Calculated properties

cyclo[CH2CH2CH2CH2CH2CH2]* ⟶ cyclo[CH2CH2CH2CH2CH2CH]* + H* on Mo5Si3(110) with Si termination | rev-vdW-DF2 (remark: this method missed its lab check; no saddle was found on the path) | energy barrier of the proposed pathway from the adsorbed reactant 1.00 eV | E_max of the proposed path vs. gas-phase reactant 0.51 eV
clean RuAl(110) surface, O atom (bonded to C, and to 2 Al and Ru of the surface) of intact adsorbed acetone, surface coverage 1.00 nm⁻² | RPBE ΔSCF on r²SCAN+rVV10 geometries (remark: its lab check passed, but had no case like this) | BE(O 1s) relative to the Fermi edge with single-line experimental calibration 531.75 eV
gas-phase ion-pair dissociation e⁻ + MoO2Cl2 → MoOCl2⁺ + O⁻ + e⁻ | B2GP-PLYP-D3(BJ)//ωB97X-D3(BJ) (remark: not checked against measurements) | minimum energy thermochemically required for the reaction at 0 K 14.05 eV
perovskite-type SrTiO3 in which barium replaces 1 of the strontium atoms in 4 formula units, (111) film at -2% biaxial strain, space group Pm, pseudocubic axes a ≤ b ≤ c | PBEsol on r²SCAN+rVV10 geometries (remark: not checked against measurements; for one orientation of the dopants) | site-averaged aa component of the Ti Born effective charge tensor 7.23 e | mean Born charge of titanium in the b direction 7.22 e | avg. Ti Born effective charge (BEC, cc component) 7.22 e | site-averaged aa component of the O Born effective charge tensor -3.28 e | mean Born charge of oxygen in the b direction -3.28 e | avg. O Born effective charge (BEC, cc component) -3.28 e
gas-phase reaction WO2(OtBu)2 → WO2(OH)(OtBu) + Me2C=CH2 | CCSD(T)//PBE0-D3(BJ) (remark: not checked against measurements) | ΔH_rxn at 298 K 80.8 kJ/mol
Ir (Fm-3m, #225), slip of u = 0.5b, with b = 1/6[11-2], on the (111) plane, using a short periodic cell | DFT-r2SCAN (remark: rough) | normal displacement across the fault (positive for expansion) 0.07 angstrom
In2O3 in the amorphous phase, In atom (bonded to 5 O; to 4 O without the defect; 3.08 Å from the defect) at an O vacancy holding one H (charge +1; as H on metal; the missing O was bonded to 3 In; nearest metals In at 1.6 Å, In at 2.2 Å, In at 2.4 Å, In at 3.1 Å and In at 3.8 Å) | DFT-r2SCAN (remark: not checked against measurements; a learned potential made the glass; includes a lasting rearrangement of the glass; without the cell's charged background, about 0.2 eV higher per unit of positive charge; with the core hole its sign may differ) | initial-state In 1s core-level binding energy shift relative to the In average in the defect-free film 0.33 eV | initial-state indium 1s core-electron binding energy minus that of the same atom without the defect 0.13 eV
bond scission of adsorbed CF3C(O)O that gives CF2C(O)O* and F* on rhodium (211) | rev-vdW-DF2 | C-F bond length in the transition state (breaking bond) 2.72 angstrom | magnitude of the imaginary frequency at the transition state in the rigid-slab approximation 89 cm-1 | transition-state net Bader charge of the adsorbate -1.13 e | ZPE correction to the forward barrier -0.09 eV
Ru(0001) slab with an ordered (2×2) overlayer of O adatoms in threefold hcp positions (¼ monolayer), F atom (bonded to Ru of the surface; one of 2 alike) of reacted F2 (split into 2 × F (on Ru)), surface coverage 0.99 nm⁻² | r²SCAN ΔSCF on r²SCAN+rVV10 geometries (remark: its lab check passed, but had no case like this; other products may be lower) | BE(F 1s) relative to the Fermi edge with single-line experimental calibration 681.96 eV
single gas-phase pair of neutral Kr and Bi atoms, energies in the center-of-mass system, classical scattering by the repulsive branch of the lowest state identified | scalar-relativistic Hartree-Fock (remark: not checked against measurements) | diffusion cross-section Q⁽¹⁾ at E = 100 eV 5.87 Å² | diffusion cross-section Q⁽¹⁾ at E = 300 eV 3.62 Å² | diffusion cross-section Q⁽¹⁾ at E = 1000 eV 2.03 Å² | diffusion cross-section Q⁽¹⁾ at E = 3000 eV 1.10 Å²
4H-SiC (P63mc), interstitial B, net spin 1 μB at charge +2 and 0 μB at charge +1 | DD-r²SCAN (remark: other motions may carry the capture; such barriers missed their lab check, and real ones can be far lower) | electron capture barrier from Marcus theory (initial charge state +2) 0.69 eV
polar orthorhombic (Pca21) Hf0.5Zr0.5O2 with La on 12.5% of the cation sites, Ce on 6.25% of the cation sites and compensating vacancies on 3.12% of the O sites, stress-free, one quasi-random Hf13Zr13La4Ce2O62 cell, single domain, axis 1 the long one and 3 along the polarization as counted from fluorite | DFT-HSE06 (remark: not checked against measurements; the polar phase is strongly distorted) | C11 309 GPa | C22 371 GPa | C33 369 GPa | C23 129 GPa | C13 101 GPa | C12 116 GPa